formula  symmetry  case  theory  remark  ΔE_sub [eV]
HfZrGa6  P4/mmm  Sn substitutional on Ga (next to 8 Ga and 4 Hf), 1 in 24  PET-OMat-S (machine-learned potential)  -  0.78
chalcopyrite cadmium silicon diarsenide  -  Bi substitutional on Cd, 1 in 8  SevenNet-0 (machine-learned potential)  -  0.57
CrTa2NbC4  R3m  Hf substitutional on Nb, 1 in 4  DFT-r2SCAN  -  -0.94
ZnN6  P1  Al substitutional on Zn, 1 in 4  DFT-HSE06  doubtful: the cells may differ in a second way, such as a distortion that only some of them made, so their differences needn't come from the stated change  0.17
Sc2PbZrO6  Pmn2_1  F substitutional on O (site 1 of 4), 1 in 24  DFT-HSE06  -  1.14
stannite Cu2ZnGeSe4  I-42m  Hf substituting for Cu, 1 in 8  DFT-r2SCAN  -  0.04
Mn6CN2  P-31m  Cl substitutional on N, 1 in 6  DFT-HSE06  doubtful: it includes the strain energy of another functional's geometry  0.16
Mg2Si  Pnma  Cd substituting for Mg (13-fold site), 1 in 32  vdW-DF2  doubtful: it includes the strain energy of another functional's geometry  0.75
L12 titanium trialuminide  Pm-3m  Zr substitutional on Ti, 1 in 8  optPBE-vdW  -  -0.26
Pt9ZnIn2  P4/mmm  Ag substitutional on In, 1 in 4  DFT-PBEsol  -  1.81
Ag5Cu3  P4/mmm  Pb substitutional on Ag (site 2 of 3), 1 in 20  DFT (LDA)  doubtful: it includes the strain energy of another functional's geometry  0.43
Ca8Bi5S  I-4  Pb substituting for Bi (site 1 of 2), 1 in 10  vdW-DF3-opt2  doubtful: it includes the strain energy of another functional's geometry  1.18
Au3Cu  Pmmn  Ag substituting for Au (site 2 of 2), 1 in 24  SevenNet-l3i5 (machine-learned potential)  -  0.04
Zn2SeTe  Cm  Bi substituting for Te (site 2 of 3), 1 in 9  PET-OMAD-S (machine-learned potential)  -  1.86
nickel(II) orthosilicate  Fd-3m  C substitutional on Ni, 1 in 16  DFT-r2SCAN  -  6.13
Ta2V3Mo  R-3m  Cr substitutional on vanadium, 1 in 12  DFT-PBEsol  -  -0.01
Ga2Al2PAs3  Amm2  Cd substitutional on Al (next to 2 As and 2 P), 1 in 8  optB88-vdW  doubtful: it includes the strain energy of another functional's geometry  1.85
BaCuBiSe3  P-1  Co substituting for Cu, 1 in 6  DFT-r2SCAN  -  0.63
La8Sn5P  I-4  Sb substitutional on Sn (site 1 of 2), 1 in 10  mBEEF  doubtful: it includes the strain energy of another functional's geometry  -0.84
Mg6ZnGa  I4/mmm  Li substituting for Ga, 1 in 5  DFT-HSE06  doubtful  -0.03
wurtzite-stannite Cu2ZnGeS4  Pmn21  B substituting for Ge, 1 in 4  r²SCAN+D3(BJ)  -  0.25
Zr5Sn3  P6_3/mcm  Cd substitutional on Sn, 1 in 12  DFT-HSE06  doubtful: it includes the strain energy of another functional's geometry  1.74
purple plague (AuAl2)  -  Ge substitutional on Al, 1 in 16  DFT (LDA)  doubtful: it includes the strain energy of another functional's geometry  0.86
In5Te2Se2S  R3m  I substitutional on S, 1 in 4  DFT-HSE06  -  0.36
SrPdSn3  I4mm  Zr substitutional on Sr, 1 in 5  DFT-PBEsol  -  2.72
Cu4BiP10  R3m  Sn substitutional on Bi, 1 in 4  DFT-r2SCAN  -  -0.62
C15 TiCr2  -  Sb substitutional on Ti, 1 in 8  BLYP  -  1.21
Ti2NiB2  P4/mbm  Co substitutional on Ni, 1 in 8  DFT-PBEsol  -  -0.24
indium(II) telluride  I4/mcm  Sr substitutional on In (4-fold site), 1 in 16  DFT-HSE06  doubtful: it includes the strain energy of another functional's geometry  -1.77
Y2ZnGeN4  Pm  C substituting for N (next to 2 Ge), 1 in 16  DFT (LDA)  doubtful: it includes the strain energy of another functional's geometry  3.55
YZr4N4  I4/m  P substituting for N, 1 in 16  MACE-MPA-0 (machine-learned potential)  -  1.91
Cd2Zn2SeTe3  C2  S substitutional on Te (site 1 of 2), 1 in 12  DFT-HSE06  doubtful: it includes the strain energy of another functional's geometry  -0.24